First-principles data

Formula & Space group & Case & Functional & Result \\
\hline
Ta2Pt3Se8 & Pbam, No. 55 & - & derived from AMSET without the carriers' screening of phonons (r2SCAN's bands fitted to HSE06's, with spin-orbit coupling), and from the phonons' Boltzmann equation (r2SCAN) & p-type zT_max at 300 K using the computed κ_lat 0.032 \\
Ag2CdSiSe2S2 & C2, No. 5 & - & HSE & theoretical band gap Eg 1.73 eV \\
ZnIn2GeN4 & I-42m, No. 121 & - & r²SCAN & lattice contribution to the thermal conductivity at 300 K, maximized over direction (Boltzmann equation, r2SCAN functional) 38.95 W m⁻¹ K⁻¹ \\
Y2NiGaGe5 & Amm2, No. 38 & - & r2SCAN with the coupling to phonons & electronic heat capacity coefficient calculated with r2SCAN, after any correction for spin-orbit interaction 12.08 mJ/(mol K²) \\
CaMgBi & Pnma, No. 62 & - & r2SCAN+rVV10 & average volume per atom 28.5 Å³ per atom \\
BiZnO2Cl & P21/m, No. 11 & - & r2SCAN+rVV10 & net spin moment 0.00 μ_B/atom \\
TlSbP2S6 & P21, No. 4 & - & r2SCAN+rVV10 & mass per unit volume 3.98 g/cm^3; energy above the convex hull of competing phases -21 meV atom⁻¹; crystal binding energy relative to isolated atoms 3.46 eV/atom \\
Cs3IO5 (111) surface & Cmcm, No. 63 & - & r²SCAN & ionization energy 3.59 eV \\
Ca2InN & Cmcm, No. 63 & - & GGA-PBEsol & B0 48 GPa \\
Ba3Al3Si2 (001) surface & Cmcm, No. 63 & - & r²SCAN & surface energy γ 0.62 J m⁻² \\
La2Si2O7 & C2/m & - & r²SCAN & net spin moment 0.00 μ_B/atom \\
Zn3GaAlO6 (10-14) surface & R3m, No. 160 & - & r²SCAN & surface energy γ 1.36 J m⁻² \\
Tl2Cu2SnTe4 & Fmm2, No. 42 & - & r2SCAN+rVV10 & ΔEf -0.22 eV/atom \\
Hg2Sb2O7 pyrochlore & - & - & r2SCAN+rVV10 & ΔEf -1.25 eV/atom \\
ZrSi2 & Fddd, No. 70 & - & r2SCAN, from the Fermi surface & mean plasma energy ħω_p 5.58 eV \\
Sc3Co2In4 & P-6, No. 174 & - & GGA-PBEsol & ΔEf -0.42 eV/atom \\
CuGaGeS4 & I-4, No. 82 & - & r2SCAN+rVV10 & B0 56 GPa \\
Hg2SnGeAs4 & I-4, No. 82 & - & r2SCAN+rVV10 & shear modulus G 28 GPa; E 72 GPa \\
ZnSiAsP & I212121, No. 24 & - & AMSET without the carriers' screening of phonons (r2SCAN's bands fitted to HSE06's, with spin-orbit coupling) & fraction of electron scattering due to polar phonons in the pure crystal at 600 K 94 %; thermoelectric power factor (PF) anisotropy ratio, best/worst axis, with electron doping optimised for the best axis (AMSET, T = 600 K) 1.4; (S²σ)_max along the best-performing axis (n-type, T = 600 K, AMSET) 45.2 μW/(cm K²); electron conductivity σn at 600 K (10¹⁹ electrons/cm³, AMSET) 148 S/cm; μn from AMSET at 600 K and 10¹⁹ electrons/cm³ 92 cm2/V·s \\
Ir2Cu & P-3m1, No. 164 & - & r²SCAN & B0 292 GPa \\
Sr3Al2P4 & C2/c, No. 15 & wavelength: 355, thickness: 2000, diameter: 50, bias: 3, gap: HSE06, bands: semilocal & AMSET (on r2SCAN's bands) & electron mobility (μe) in the PD 25.8 cm2/V·s; μp in the photodiode 42.3 cm2/V·s \\
Mg3PtCu2 & P-3m1 & - & r²SCAN & average volume per atom 15.3 Å³ per atom \\
TaPt & P4/mmm & - & G₀W₀@r2SCAN & G0W0 electron lifetime at 2 eV 8.1 fs; electron inelastic mean free path λ at 2 eV in the G0W0 approximation 5.4 nm; electron inelastic mean free path λ at 5 eV in the G0W0 approximation 1.2 nm; τh at 2 eV (G₀W₀) 6.9 fs; inelastic scattering length of holes at 2 eV in the G0W0 approximation 4.2 nm \\
Zr5N2 (010) surface & C2/c, No. 15 & - & r²SCAN & surface energy γ 2.09 J m⁻² \\
Ca7Pd2Au2 & Imm2 & - & r²SCAN & ΔEf -0.62 eV/atom \\
Pb3TiO5 & P21, No. 4 & - & r2SCAN+rVV10 & shear modulus G 24 GPa; E 58 GPa \\
TiTaN & P4/nmm, No. 129 & - & r²SCAN & width of the energy window where the principal components of Re ε differ in sign 0.00 eV; CIE 1976 a,b chroma 14; lightness L* 80; CIELAB a* 4; b* 13; lowest plasma energy ħω_p over all polarisations 2.70 eV \\
MgCd2Te3 & Cc, No. 9 & - & r2SCAN+rVV10 & B0 41 GPa \\
La2I3Cl3 & P-6, No. 174 & gap: HSE06, wavelength: 589, thickness: 500 & r²SCAN & theoretical Kane parameter Ep for the transition across the lowest direct bandgap 0.34 eV \\
Sc3PdCu8 & P3m1 & - & r²SCAN & net spin moment 0.00 μ_B/atom \\
Zn2Ga2O5 & R3m, No. 160 & - & HSE & theoretical band gap Eg 3.00 eV \\
Fe3Ni4H & I4mm, No. 107 & - & r²SCAN & net spin moment 1.37 μ_B/atom \\